Calculated properties

Formula	Symmetry	Theory	Real part of the dielectric constant at a wavelength of 633 nm	Imaginary dielectric function ε2(633 nm)
ZrMo5	C2/m	r2SCAN meta-GGA	-1.9	31